crystal; system; theory; remark; result
amorphous gallium zinc oxide with an atomic Ga:Zn ratio of 1:5; "O atom (bonded to 4 Zn; 3.51 Å from the defect) at interstitial H (charge -1; as a hydroxyl; nearest metals Zn at 2.4 Å, Ga at 2.4 Å, Zn at 2.5 Å, Zn at 2.7 Å and Zn at 2.7 Å)"; r2SCAN; "not checked against measurements; a learned potential made the glass; metals trap two of the electrons, and in HSE06 such forms are almost never as stable as charge +1; includes a lasting rearrangement of the glass; without the cell's charged background, about 0.2 eV higher per unit of positive charge; with the core hole its sign may differ"; "O 1s XPS binding energy shift (initial-state approximation) referenced to the mean of all O sites in the defect-free film 0.25 eV; initial-state contribution to the O 1s binding energy shift, referenced to the same atom with no defect present -0.29 eV"
amorphous In-Zn oxide (In:Zn = 5:1); "O atom (bonded to 4 In; 2.58 Å from the defect) at an O vacancy with one H 2.8 Å away (charge -1; as H on metal; the missing O was bonded to 3 In; the metals nearest to the vacant site are In at 1.5 Å, In at 1.9 Å, In at 2.3 Å, In at 2.8 Å and In at 3.4 Å)"; r2SCAN; "not checked against measurements; a learned potential made the glass; metals trap two of the electrons, and in HSE06 such forms are almost never as stable as charge +1; without the cell's charged background, about 0.2 eV higher per unit of positive charge; with the core hole its sign may differ"; "O 1s XPS binding energy shift (initial-state approximation) referenced to the mean of all O sites in the defect-free film 0.00 eV; initial-state contribution to the O 1s binding energy shift, referenced to the same atom with no defect present 0.11 eV"
amorphous multicomponent oxide with In, Ga and Zn cations in a mole ratio of 5:1:3; "O atom (bonded to 2 In and 2 Zn; 2.87 Å from the defect) at an O vacancy (charge +2; the missing O was bonded to 2 In and 2 Zn; nearest metals In at 2.1 Å, Zn at 2.2 Å, In at 2.6 Å, Zn at 2.8 Å and In at 3.4 Å)"; r2SCAN; "not checked against measurements; a learned potential made the glass; without the cell's charged background, about 0.2 eV higher per unit of positive charge; with the core hole its sign may differ"; "O 1s XPS binding energy shift (initial-state approximation) referenced to the mean of all O sites in the defect-free film 0.35 eV; initial-state contribution to the O 1s binding energy shift, referenced to the same atom with no defect present 0.22 eV"
amorphous gallium zinc oxide with an atomic Ga:Zn ratio of 1:2; O atom (neighbours Ga at 1.85 Å (which has 4 O), Zn at 2.02 Å (4 O), Zn at 2.07 Å (4 O), Zn at 2.15 Å (5 O)), defect-free, melt-quenched sample 3; r2SCAN; "not checked against measurements; a learned potential made the glass"; O 1s XPS binding energy shift (initial-state approximation) referenced to the mean of all O sites in the defect-free film 0.28 eV
amorphous multicomponent oxide with In, Ga and Zn cations in a mole ratio of 1:3:6; "O atom (neighbours Ga at 1.90 Å (which has 4 O), Zn at 1.97 Å (4 O), Zn at 1.98 Å (4 O), Zn at 2.06 Å (3 O); 2.71 Å from the defect) at an O vacancy holding one H (charge +1; as H on metal; the missing O was bonded to 4 Zn; nearest metals Zn at 2.0 Å, Zn at 2.0 Å, Zn at 2.9 Å, Zn at 2.9 Å and Zn at 3.3 Å)"; r2SCAN; "not checked against measurements; a learned potential made the glass; without the cell's charged background, about 0.2 eV higher per unit of positive charge; with the core hole its sign may differ"; "O 1s XPS binding energy shift (initial-state approximation) referenced to the mean of all O sites in the defect-free film 0.64 eV; initial-state contribution to the O 1s binding energy shift, referenced to the same atom with no defect present 0.37 eV"
amorphous In-Ga oxide (In:Ga = 3:1); "O atom (bonded to 3 In; 2.81 Å from the defect) at interstitial H (charge -1; as H on metal; nearest metals In at 1.8 Å, In at 2.1 Å, In at 2.8 Å, In at 2.9 Å and In at 3.5 Å)"; r2SCAN; "not checked against measurements; a learned potential made the glass; usually not the lowest form at this charge; without the cell's charged background, about 0.2 eV higher per unit of positive charge; with the core hole its sign may differ"; "O 1s XPS binding energy shift (initial-state approximation) referenced to the mean of all O sites in the defect-free film 0.22 eV; initial-state contribution to the O 1s binding energy shift, referenced to the same atom with no defect present 0.09 eV"
amorphous indium zinc oxide with an atomic In:Zn ratio of 1:2; "O atom (bonded to 4 Zn; 2.92 Å from the defect) at interstitial H (charge -1; as H on metal; nearest metals Zn at 1.6 Å, Zn at 1.8 Å, Zn at 2.5 Å, In at 2.9 Å and Zn at 3.3 Å)"; r2SCAN; "not checked against measurements; a learned potential made the glass; usually not the lowest form at this charge; without the cell's charged background, about 0.2 eV higher per unit of positive charge; with the core hole its sign may differ"; "O 1s XPS binding energy shift (initial-state approximation) referenced to the mean of all O sites in the defect-free film 0.23 eV; initial-state contribution to the O 1s binding energy shift, referenced to the same atom with no defect present 0.16 eV"
amorphous indium gallium oxide with an atomic In:Ga ratio of 2:1; "O atom (bonded to 3 In; 3.72 Å from the defect) at an O vacancy (charge +2; the missing O was bonded to 2 In and 2 Ga; nearest metals Ga at 2.3 Å, Ga at 2.3 Å, In at 2.4 Å, In at 2.4 Å and In at 3.6 Å)"; r2SCAN; "not checked against measurements; a learned potential made the glass; without the cell's charged background, about 0.2 eV higher per unit of positive charge; with the core hole its sign may differ"; "O 1s XPS binding energy shift (initial-state approximation) referenced to the mean of all O sites in the defect-free film -0.41 eV; initial-state contribution to the O 1s binding energy shift, referenced to the same atom with no defect present -0.16 eV"
amorphous indium gallium oxide with an atomic In:Ga ratio of 1:2; "O atom (bonded to 2 In and 1 Ga; 3.29 Å from the defect) at an O vacancy (charge 0; the missing O was bonded to 2 In and 1 Ga; nearest metals Ga at 1.6 Å, In at 1.7 Å, In at 2.7 Å, In at 2.9 Å and Ga at 3.4 Å)"; r2SCAN; "not checked against measurements; a learned potential made the glass; with the core hole its sign may differ"; "O 1s XPS binding energy shift (initial-state approximation) referenced to the mean of all O sites in the defect-free film 0.05 eV; initial-state contribution to the O 1s binding energy shift, referenced to the same atom with no defect present 0.38 eV"
amorphous multicomponent oxide with In, Ga and Zn cations in a mole ratio of 4:1:1; O atom (neighbours Ga at 1.80 Å (which has 4 O), In at 2.08 Å (5 O), In at 2.11 Å (6 O)), defect-free, melt-quenched sample 5; r2SCAN; "not checked against measurements; a learned potential made the glass"; O 1s XPS binding energy shift (initial-state approximation) referenced to the mean of all O sites in the defect-free film 0.03 eV
amorphous Ga-Zn oxide (Ga:Zn = 1:1); "O atom (bonded to 2 Ga and 1 Zn; 2.71 Å from the defect) at interstitial H (charge -1; as H on metal; nearest metals Zn at 1.6 Å, Ga at 1.8 Å, Zn at 2.4 Å, Ga at 3.0 Å and Zn at 3.1 Å)"; r2SCAN; "not checked against measurements; a learned potential made the glass; usually not the lowest form at this charge; without the cell's charged background, about 0.2 eV higher per unit of positive charge; with the core hole its sign may differ"; "O 1s XPS binding energy shift (initial-state approximation) referenced to the mean of all O sites in the defect-free film -0.47 eV; initial-state contribution to the O 1s binding energy shift, referenced to the same atom with no defect present -0.34 eV"
amorphous gallium zinc oxide with an atomic Ga:Zn ratio of 2:1; "O atom (of a hydroxyl; neighbours Zn at 2.02 Å (which has 4 O), Zn at 2.11 Å (5 O), Ga at 2.23 Å (4 O); H at 0.967 Å; 0.97 Å from the defect) at interstitial H (charge -1; as a hydroxyl; nearest metals Ga at 2.5 Å, Zn at 2.5 Å, Zn at 2.5 Å, Ga at 3.0 Å and Ga at 3.0 Å)"; r2SCAN; "not checked against measurements; a learned potential made the glass; metals trap two of the electrons; includes a lasting rearrangement of the glass; without the cell's charged background, about 0.2 eV higher per unit of positive charge; with the core hole its sign may differ"; "O 1s XPS binding energy shift (initial-state approximation) referenced to the mean of all O sites in the defect-free film -0.06 eV; initial-state contribution to the O 1s binding energy shift, referenced to the same atom with no defect present -0.03 eV"
amorphous gallium zinc oxide with an atomic Ga:Zn ratio of 5:1; "O atom (bonded to 3 Ga; 3.05 Å from the defect) at an O vacancy with one H 4.0 Å away (charge +1; as H on metal; the missing O was bonded to 3 Ga; the metals nearest to the vacant site are Ga at 1.7 Å, Ga at 2.1 Å, Ga at 2.4 Å, Ga at 3.0 Å and Ga at 3.4 Å)"; r2SCAN; "not checked against measurements; a learned potential made the glass; includes a lasting rearrangement of the glass; without the cell's charged background, about 0.2 eV higher per unit of positive charge; with the core hole its sign may differ"; "O 1s XPS binding energy shift (initial-state approximation) referenced to the mean of all O sites in the defect-free film 0.70 eV; initial-state contribution to the O 1s binding energy shift, referenced to the same atom with no defect present 0.43 eV"
amorphous indium gallium oxide with an atomic In:Ga ratio of 1:1; "O atom (bonded to 3 In and 1 Ga; 2.77 Å from the defect) at an O vacancy with one H 3.0 Å away (charge +1; as H on metal; the missing O was bonded to 2 In and 2 Ga; the metals nearest to the vacant site are In at 2.2 Å, Ga at 2.4 Å, Ga at 2.4 Å, In at 2.8 Å and Ga at 3.4 Å)"; r2SCAN; "not checked against measurements; a learned potential made the glass; without the cell's charged background, about 0.2 eV higher per unit of positive charge; with the core hole its sign may differ"; "O 1s XPS binding energy shift (initial-state approximation) referenced to the mean of all O sites in the defect-free film -0.40 eV; initial-state contribution to the O 1s binding energy shift, referenced to the same atom with no defect present -0.08 eV"
amorphous multicomponent oxide with In, Ga and Zn cations in a mole ratio of 1:2:1; "O atom (neighbours Ga at 1.79 Å (which has 4 O), In at 2.03 Å (4 O), Zn at 2.12 Å (4 O); 2.84 Å from the defect) at interstitial H (charge -1; as H on metal; nearest metals Ga at 1.7 Å, In at 2.1 Å, Zn at 3.5 Å, Ga at 3.6 Å and Ga at 3.8 Å)"; r2SCAN; "not checked against measurements; a learned potential made the glass; usually not the lowest form at this charge; includes a lasting rearrangement of the glass; without the cell's charged background, about 0.2 eV higher per unit of positive charge; with the core hole its sign may differ"; "O 1s XPS binding energy shift (initial-state approximation) referenced to the mean of all O sites in the defect-free film -0.38 eV; initial-state contribution to the O 1s binding energy shift, referenced to the same atom with no defect present -0.74 eV"
amorphous multicomponent oxide with In, Ga and Zn cations in a mole ratio of 1:1:2; "O atom (bonded to 2 In and 1 Ga; 2.50 Å from the defect) at interstitial H (charge +1; as a hydroxyl; nearest metals Zn at 2.4 Å, In at 2.6 Å, In at 2.7 Å, Zn at 2.9 Å and Zn at 3.0 Å)"; r2SCAN; "not checked against measurements; a learned potential made the glass; without the cell's charged background, about 0.2 eV higher per unit of positive charge; with the core hole its sign may differ"; "O 1s XPS binding energy shift (initial-state approximation) referenced to the mean of all O sites in the defect-free film 0.01 eV; initial-state contribution to the O 1s binding energy shift, referenced to the same atom with no defect present 0.23 eV"
amorphous multicomponent oxide with In, Ga and Zn cations in a mole ratio of 2:1:3; "O atom (bonded to 1 In, 1 Ga and 1 Zn; 3.08 Å from the defect) at an O vacancy (charge 0; the missing O was bonded to 1 In, 1 Ga and 1 Zn; nearest metals Ga at 1.7 Å, Zn at 1.7 Å, In at 2.2 Å, In at 3.0 Å and Zn at 3.3 Å)"; r2SCAN; "not checked against measurements; a learned potential made the glass; with the core hole its sign may differ"; "O 1s XPS binding energy shift (initial-state approximation) referenced to the mean of all O sites in the defect-free film -0.47 eV; initial-state contribution to the O 1s binding energy shift, referenced to the same atom with no defect present -0.15 eV"
amorphous InGaZnO4 (cooled at 270 K/ps); "O atom (bonded to 2 In and 2 Zn; 2.97 Å from the defect) at an O vacancy with one H 4.0 Å away (charge +1; as H on metal; the missing O was bonded to 1 In and 2 Zn; the metals nearest to the vacant site are Zn at 1.8 Å, In at 2.2 Å, Zn at 2.3 Å, In at 2.8 Å and Ga at 3.1 Å)"; r2SCAN; "not checked against measurements; a learned potential made the glass; includes a lasting rearrangement of the glass; without the cell's charged background, about 0.2 eV higher per unit of positive charge; with the core hole its sign may differ"; "O 1s XPS binding energy shift (initial-state approximation) referenced to the mean of all O sites in the defect-free film -0.19 eV; initial-state contribution to the O 1s binding energy shift, referenced to the same atom with no defect present 0.26 eV"
amorphous indium gallium oxide with an atomic In:Ga ratio of 1:5; "O atom (bonded to 3 Ga; 3.39 Å from the defect) at an O vacancy holding one H (charge +1; as H on metal; the missing O was bonded to 1 In and 2 Ga; nearest metals Ga at 1.7 Å, In at 2.2 Å, Ga at 2.8 Å, Ga at 3.0 Å and Ga at 3.3 Å)"; r2SCAN; "not checked against measurements; a learned potential made the glass; includes a lasting rearrangement of the glass; without the cell's charged background, about 0.2 eV higher per unit of positive charge; with the core hole its sign may differ"; "O 1s XPS binding energy shift (initial-state approximation) referenced to the mean of all O sites in the defect-free film 0.51 eV; initial-state contribution to the O 1s binding energy shift, referenced to the same atom with no defect present 0.27 eV"
amorphous Ga2O3; "O atom (bonded to 4 Ga; 3.72 Å from the defect) at interstitial H (charge +1; as a hydroxyl; nearest metals Ga at 2.5 Å, Ga at 2.5 Å, Ga at 2.6 Å, Ga at 2.8 Å and Ga at 2.8 Å)"; r2SCAN; "not checked against measurements; a learned potential made the glass; without the cell's charged background, about 0.2 eV higher per unit of positive charge; with the core hole its sign may differ"; "O 1s XPS binding energy shift (initial-state approximation) referenced to the mean of all O sites in the defect-free film -0.29 eV; initial-state contribution to the O 1s binding energy shift, referenced to the same atom with no defect present -0.01 eV"
amorphous In-Ga-Zn oxide (In:Ga:Zn = 2:3:1); "O atom (bonded to 1 In and 2 Ga; 3.41 Å from the defect) at interstitial H (charge +1; as a hydroxyl; nearest metals Ga at 2.6 Å, In at 2.7 Å, In at 2.7 Å, Zn at 3.2 Å and Ga at 3.2 Å)"; r2SCAN; "not checked against measurements; a learned potential made the glass; includes a lasting rearrangement of the glass; without the cell's charged background, about 0.2 eV higher per unit of positive charge; with the core hole its sign may differ"; "O 1s XPS binding energy shift (initial-state approximation) referenced to the mean of all O sites in the defect-free film -0.23 eV; initial-state contribution to the O 1s binding energy shift, referenced to the same atom with no defect present -0.01 eV"
amorphous multicomponent oxide with In, Ga and Zn cations in a mole ratio of 3:1:2; "O atom (of a hydroxyl; neighbours Ga at 1.83 Å (which has 4 O), In at 2.19 Å (6 O); H at 0.973 Å; 0.97 Å from the defect) at interstitial H (charge -1; as a hydroxyl; nearest metals Ga at 2.3 Å, In at 2.6 Å, In at 2.8 Å, In at 2.8 Å and Ga at 3.0 Å)"; r2SCAN; "not checked against measurements; a learned potential made the glass; it may ionize in a larger cell; metals trap two of the electrons, and in HSE06 such forms are almost never as stable as charge +1; without the cell's charged background, about 0.2 eV higher per unit of positive charge; with the core hole its sign may differ"; "O 1s XPS binding energy shift (initial-state approximation) referenced to the mean of all O sites in the defect-free film 0.57 eV; initial-state contribution to the O 1s binding energy shift, referenced to the same atom with no defect present 0.45 eV"
amorphous indium zinc oxide with an atomic In:Zn ratio of 1:5; "O atom (bonded to 2 In and 2 Zn; 3.03 Å from the defect) at interstitial H (charge -1; as a hydroxyl; nearest metals Zn at 2.3 Å, Zn at 2.3 Å, Zn at 2.5 Å, Zn at 2.5 Å and In at 2.6 Å)"; r2SCAN; "not checked against measurements; a learned potential made the glass; it may ionize in a larger cell; metals trap two of the electrons, and in HSE06 such forms are almost never as stable as charge +1; without the cell's charged background, about 0.2 eV higher per unit of positive charge; with the core hole its sign may differ"; "O 1s XPS binding energy shift (initial-state approximation) referenced to the mean of all O sites in the defect-free film 0.38 eV; initial-state contribution to the O 1s binding energy shift, referenced to the same atom with no defect present 0.13 eV"
amorphous indium zinc oxide with an atomic In:Zn ratio of 1:3; "O atom (bonded to 4 Zn; 2.84 Å from the defect) at an O vacancy with one H 2.2 Å away (charge -1; as H on metal; the missing O was bonded to 1 In and 3 Zn; the metals nearest to the vacant site are Zn at 1.6 Å, In at 1.9 Å, Zn at 2.1 Å, Zn at 2.2 Å and Zn at 3.2 Å)"; r2SCAN; "not checked against measurements; a learned potential made the glass; the structure isn't a minimum in HSE06; it may ionize in a larger cell; metals trap two of the electrons, and in HSE06 such forms are almost never as stable as charge +1; without the cell's charged background, about 0.2 eV higher per unit of positive charge; with the core hole its sign may differ"; "O 1s XPS binding energy shift (initial-state approximation) referenced to the mean of all O sites in the defect-free film -0.64 eV; initial-state contribution to the O 1s binding energy shift, referenced to the same atom with no defect present -0.17 eV"